Simulation summary

Task: estimate the RPBE on r²SCAN geometries result for a Cd atom occupying a Si lattice site in cubic cobalt disilicide in Fm$\bar{3}$m, no. 225 (remark: not checked against measurements).
Answer: dissolution energy of Cd with elemental bulk Cd and Si as reference states 2.51 eV

Q: What does r2SCAN give for Ir on V's site in VN in P-6m2?
A: The partial charge on iridium from Bader analysis is 0.63 e, the magnetic moment on the Ir atom is 0 μB, the relaxation volume ΔV$_{rel}$ is 3.3 Å3, the shortest iridium-nitrogen distance is 2.11 angstrom and the shortest iridium-vanadium distance is 2.66 angstrom.

Task: estimate the rev-vdW-DF2 result for the band of the Si-O stretch of OH bonded to Si (mixed with the motion of the slab's own bonds; bend of OH bonded to Si; the higher in wavenumber of 2 such; 2 modes per cell) at the reacting site before the step O-MoCl4* + N2H4 → O-MoCl3(NHNH2)* + HCl (earlier: MoCl5 binds at O-H and loses Cl as HCl) on alpha-cristobalite SiO$_2$ (101) surface carrying 4.9 × 10¹⁴ single silanols/cm² (1.6 nm² cell).
Answer: average interatomic distance in the bonds that stretch 1.637 angstrom

Task: estimate the RPBE result for a Cl adatom on Pt(100) (remark: not checked against measurements).
Answer: atomic adsorption energy with respect to the isolated atom (negative means binding) -2.775 eV

Q: What does LAK on r²SCAN geometries give for a Zn atom (bonded to 4 O at 1.94 to 2.05 Å) (the higher in coupling of 2 such) in amorphous ternary oxide containing gallium and zinc in a mole ratio of 1 to 5 (defect-free, quenched sample 6) (remark: such values missed their lab check; a learned potential made the glass; the sign means little, as η is near 1)?
A: The ⁶⁷Zn quadrupole coupling constant (C_Q) is 21.9 MHz.

Q: What does TASK give for a near-interface N dangling bond with two Si back bonds for Si$_3$N$_4$ on polar-oriented Al$_{0.25}$Ga$_{0.75}$N (2.6 Å into the amorphous Si3N4 from interface 2, the N face, (000-1), of Al0.25Ga0.75N against Si3N4) (remark: one site in one model; the same calculation in HSE06 missed its lab check)?
A: The energy of the +1/0 transition level relative to the valence-band edge of Al$_{0.25}$Ga$_{0.75}$N is 1.39 eV and the energy of the 0/-1 transition level relative to the valence-band edge of Al$_{0.25}$Ga$_{0.75}$N is 1.92 eV.

Q: What does ωB97M-V//ωB97X-D3(BJ) give for the gas-phase dissociation MoF5(hmds)⁺ → MoF4(hmds)⁺ + F (hmds: bis(trimethylsilyl)amido) (remark: not checked against measurements; the ion is at best metastable)?
A: The ΔE of dissociation at 0 K is 1.43 eV.

Q: What does LAK on r²SCAN geometries give for a Ga atom (bonded to 4 O; 3.28 Å from the defect) at an O vacancy holding two H (charge 0; as two H on metals; the missing O was bonded to 2 Ga and 1 Zn; nearest metals Ga at 1.7 Å, Ga at 1.9 Å, Zn at 2.0 Å, Zn at 3.0 Å and Ga at 3.1 Å) in amorphous ternary oxide containing gallium and zinc in a mole ratio of 2 to 1 (remark: such values missed their lab check; a learned potential made the glass)?
A: The C_Q(⁷¹Ga) is -16.5 MHz.

Task: estimate the PBE0-D3(BJ)/SMD//B3LYP-D4 result for the wet chemical oxidation of the Si-Ge bond in SiGe (cluster model Si(GeH$_3$)$_3$-GeH$_3$) by ClO⁻ in water (3 further explicit waters, etchant at 1 mol/L, one-step oxidation) (remark: this method missed its lab check).
Answer: ΔG of the reactant complex vs. separated reactants (25 °C) 26.2 kJ/mol, Gibbs energy of the transition state relative to the separated reactants (Si-O forms, Ge-O forms, Si-Ge breaks and O-Cl breaks, 25 °C) 68.2 kJ/mol and relative free energy of the product complex (PC) at 25 °C, with the sum of the isolated reactants set to zero -333.0 kJ/mol

Task: estimate the r2SCAN result for an In atom (bonded to 5 O; 3.89 Å from the defect) at an O vacancy holding two H (charge 0; as two H on metals; the missing O was bonded to 1 In, 1 Ga and 2 Zn; nearest metals Ga at 1.6 Å, Zn at 1.9 Å, In at 2.5 Å, Zn at 2.7 Å and Zn at 3.4 Å) in amorphous multicomponent oxide with In, Ga and Zn cations in a mole ratio of 4:2:3 (remark: such values missed their lab check, which had only other elements; a learned potential made the glass).
Answer: nuclear quadrupole interaction constant C_Q(¹¹⁵In) 237 MHz and quadrupolar asymmetry 0.61

Q: What does HSE06 give for a Zr atom occupying an Al lattice site adjacent to a Ca atom occupying an Al lattice site in wurtzite aluminium nitride in P6$_3$mc, no. 186 (in its lowest form at each charge) (remark: its two charges lie on unlike sites or axes; not checked against measurements)?
A: The (1+/0) donor level above the valence band is 0.62 eV, the pressure coefficient of the (+1/0) transition level relative to the valence band maximum is 3 meV/GPa and the shift per unit pressure of the (+1/0) trap depth measured from the conduction band edge, E$_C$ − E$_T$ is 41 meV/GPa.

Q: What does TASK on r²SCAN geometries give for BP (F-43m) with Sn on 3.12% of the B sites (1.3×10²¹ cm⁻³) (periodic array of neutral dopants, at the undoped r2SCAN lattice, no spin-orbit coupling) (remark: not checked against measurements)?
A: The root-mean-square matrix element for electron scattering by dopants, multiplied by the cell volume, at wavevector transfer 0.69 Å⁻¹ and 0.04 eV from the band edge is 3 eV Å³.